compound	space group	system	theory	remark	result	lab value
orthorhombic In5AlAs4P2	Pmm2	-	r²SCAN	-	volume 26 A^3/atom	-
orthorhombic YScInN3	Imm2	-2.4% biaxial strain in the (001) plane	PBEsol	-	lattice parameter along the a axis 3.225 Å; unit-cell parameter b 4.573 Å; c-axis lattice parameter 9.964 Å; calculated density 6.569 g/cm3; average nearest-neighbor distance 2.260 Å; shortest Y nearest-neighbour distance 2.292 Å	-
monoclinic Ta6O13	C2/m	-	PBE	-	shortest Ta nearest-neighbour distance 1.812 Å; distance from Ta to its farthest first-shell neighbor 2.174 Å	-
hexagonal HfTaNi6	P-6m2	+2% biaxial strain in the (11-20) plane	PBE	-	calculated band gap E_g 0.0 eV	-
tetragonal nickel oxide	P42/mmc	-	PBE0	-	calculated band gap E_g 3.1 eV	NiO (rock salt, Fm-3m): band gap = 3.7 eV
monoclinic PbSi7	Pm	-	PBE	-	calculated density 3.729 g/cm3; average nearest-neighbor distance 2.401 Å; lattice parameter along the a axis 7.991 Å; unit-cell parameter b 3.976 Å; c-axis lattice parameter 11.99 Å; conventional-cell β 109.3 degrees	-
KNbSe3	R3m	-	PBE	-	frequency of the lowest Γ-point optical mode (negative values denote imaginary frequencies) 43.24 cm-1	-
hexagonal TaWC2	P-6m2	-	PBE	-	formation energy -0.2 eV/atom	-
pyrite-type osmium disulfide	Pa-3	-	BLYP	doubtful	N(E) within ~0.4 eV of E_F 0.083 states/eV per atom	-
AgSbS2	R-3m	-	MACE-MPA-0 (machine-learned potential)	-	frequency of the lowest Γ-point optical mode (negative values denote imaginary frequencies) 38.39 cm-1	-
monoclinic WMoGe2Si2	C2/m	+0.75% biaxial strain in the (010) plane	PBEsol	-	lattice parameter along the a axis 8.687 Å; unit-cell parameter b 3.242 Å; c-axis lattice parameter 6.559 Å; calculated density 9.331 g/cm3; average nearest-neighbor distance 2.641 Å; shortest Mo nearest-neighbour distance 2.668 Å	-
Sb2SeTe2	-	two-dimensional structure, -0.5% uniaxial strain along a shortest lattice vector	PBEsol	doubtful	ionization energy 5.4 eV	-
cubic Pt2MnGa	Fm-3m	-	PET-OMat-S (machine-learned potential)	-	frequency of the lowest Γ-point optical mode (negative values denote imaginary frequencies) 69.08 cm-1	-
CoNiO2	P2/m	-2.4% biaxial strain in the (001) plane	SevenNet-l3i5 (machine-learned potential)	doubtful: it relaxed to a cell whose proportions differ from the given one's by over 8%	volume 9 A^3/atom	-
Mn3Co2IrGe6	Cmmm	-	PBEsol	-	N(E) within ~0.4 eV of E_F 0.638 states/eV per atom; spin polarisation of the electronic states near the Fermi level 3.49 %; maximum site-projected spin moment 1.917 μ_B	-
tetragonal Pb3ZrTi2O9	P4mm	-	LDA	-	volume 13 A^3/atom	-